Formula, System, Theory, Remark, ⁶⁷Zn Fermi contact parameter a [MHz], ⁶⁷Zn anisotropic hyperfine constant b (A∥ = a + 2b) [MHz]
zincite (ZnO), "vacancy on the zinc sublattice, charge 0, spin 1, about Cs symmetry, nucleus: Zn with 4 O at 1.94 to 2.00 Å, 2.0 Å from the atom with the most spin, mean of 2 alike, the lower in isotropic coupling's size of 2 such", r2SCAN on HSE06 geometries, the isotropic part lacks core polarization, -9.35, -0.92